Calculations on the Ca_Ga defect in beta-gallium oxide (charge 0, spin 1/2, on the Ga site with 6 O at a mean 2.00 Å, about C1 symmetry, nucleus: O with 3 Ga at 1.86 to 1.95 Å, 2.77 Å from the atom with the most spin) with r2SCAN on HSE06 geometries (remark: in a test radical the isotropic part was over 25% off the all-electron value) yield an isotropic hyperfine parameter a for ¹⁷O of -8.79 MHz and an axial component of the ¹⁷O hyperfine tensor, (A∥ − A_iso)/2 of -9.60 MHz.

With r2SCAN meta-GGA, we obtain for Be on Si's site next to P on Si's site in 4H-SiC (P63mc) (in its lowest form at each charge) (remark: not checked against measurements) a lowest principal elastic dipole moment at charge -1 and EF = Ev (positive sign: defect expands the lattice) of -7.0 eV, a median eigenvalue of Pij for q = -1 and EF = Ev (positive = lattice expansion) of -6.3 eV and a most positive principal value of the elastic dipole tensor for charge state -1, Fermi level pinned at the VBM (positive for an expansive defect) of -2.0 eV.

With LDA on r2SCAN+rVV10 geometries, we obtain for a free-standing (111) film of 6 cation layers cut from monoclinic (P21/c) ZrO2 (bare, doped with 2 La for Zr and 1 O vacancy per 49 Å² cell, dopants in the outermost cation layer) (remark: not checked against measurements) a La doping energy ΔE with uptake of La2O3 (hexagonal) and release of ZrO2 (monoclinic) of -0.730 eV per La and a change in the vacuum level difference across the slab relative to the undoped slab (surface closer to the dopants minus surface farther away) of -0.53 eV.

Calculations on Al_Zr–W_Hf in HZO (#7) (polar orthorhombic phase, Hf and Zr in alternate (001) planes, charge -2, spin 3/2, about C1 symmetry, nucleus: Zr with 7 O at 2.05 to 2.24 Å, 3.42 Å from the atom with the most spin) with HSE06 hybrid DFT yield a ∫(ρ↑ − ρ↓) dV over the atom's Voronoi cell of 0.008 electrons, a s-projected spin magnetization within the atom's PAW sphere of 0.003 electrons and an atomic d spin population ρd (PAW sphere) of 0.006 electrons.

Calculations on an unsupported 1.12-nm-thick nanosheet with (0001) faces, made of rhenium (#194) (5-atomic-layer film with current flowing along [11-20] at 300 K) with RPBE on rescaled r2SCAN geometries (remark: not checked against measurements) yield a ballistic electrical conductance per unit width with a rigid -0.2 eV shift of the Fermi level of 17.1 G₀/nm, a ballistic electrical conductance per unit width with a rigid -0.1 eV shift of the Fermi level of 17.7 G₀/nm, a ballistic electrical conductance per unit width with a rigid +0.1 eV shift of the Fermi level of 18.4 G₀/nm and a ballistic electrical conductance per unit width with a rigid +0.2 eV shift of the Fermi level of 18.6 G₀/nm.

Calculations on zinc replacing aluminum at the intrinsic stacking fault on the (111) plane in aluminum nitride (#216) (charge state -1) with PBEsol on rescaled r2SCAN geometries (VASP) (remark: not checked against measurements; uncertain by about 0.02 eV from the potential step across the fault) yield a dopant segregation energy at the site closest to the fault plane, taken from the side of the polar fault with the lower dopant energy, negative values meaning segregation is favored of 0.379 eV and a minimum segregation energy over sites near the planar fault, for the side of the polar fault on which the defect has the lower energy, negative if bound to the fault of -0.003 eV.

With HISS, we obtain for F_O–F_i in IGZO (#10) (cation-ordered structure, O site coordinated by 2 Ga + 2 Zn (mean distance 1.99 Å), total magnetic moment 1 μB for q = +1 and 0 μB for q = 0) (remark: such barriers missed their lab check, and real ones can be far lower) an electron capture barrier Eb (classical, CCD, initial charge state q = +1) of 0.22 eV, a non-radiative electron-capture barrier by Marcus theory, starting from charge state +1 of 0.41 eV, a classical hole capture barrier at charge 0 from the configuration coordinate diagram of 0.04 eV and a Marcus barrier height for hole trapping at the defect with charge 0 of 0.06 eV.

Calculations on the band of the umbrella of CH3 bonded to N (6 modes per cell) at the reacting site after the step O-H* + Hf(NMe2)4 → O-Hf(NMe2)3* + HNMe2 on hydroxylated MgO(111) at a bridging-OH coverage of 13.1 per nm² (simulation cell of 0.9 nm²) with rev-vdW-DF2 (remark: such values missed their lab check in r2SCAN+rVV10; the product may have lower forms) yield an intensity-weighted band centre (harmonic) of 1385 1/cm.

Calculations on an I atom (bonded to Ti) of intact adsorbed TiI4 on bare Si(100), with buckled dimers (p(2×2)) (coverage 0.85 per nm²) with r2SCAN+rVV10 (remark: at best metastable, as a reacted form is lower) yield a bonded I–Ti distance of 2.63 Å and a vertical position with respect to the top non-H surface atom prior to adsorption of 4.7 Å.

Calculations on a C atom (bonded to 2 H, C and S) of intact adsorbed EtSH on bare Pt(111) slab (surface coverage 0.94 nm⁻²) with RPBE ΔSCF on r2SCAN+rVV10 geometries (remark: its lab check passed, but had no case like this) yield a C 1s binding energy (referenced to the Fermi level, calibrated to one measured line) of 284.88 eV.

Calculations on the polar Pca2₁ phase of ZrO2 with 6.25 cat.% Al and compensating vacancies on 1.56% of O sites, the Al filling adjacent cation planes perpendicular to b in turn (unstressed, Zr30Al2O63 simulation cell, polarization switching of 32 f.u. along the lowest unconstrained path identified) with HSE06 on r2SCAN+rVV10 geometries yield a computed energy gap (at the transition state) of 5.50 eV.

Calculations on the aqueous equilibrium [Mg(C4H4O6)(H2O)5] ⇌ [Mg(C4H3O6)(H2O)4]⁻ + H2O + H⁺ (ligand, in any protonation state: L-tartrate) with ωB97M-V/SMD//B3LYP-D4 with no outer waters and a literature proton hydration energy (remark: this method missed its lab check; the method's mean absolute error on like measurements is 4.1 log units) yield an acidity constant pK_a at 25 °C of 14.3 and a ΔrG° at 25 °C of 81.7 kJ/mol.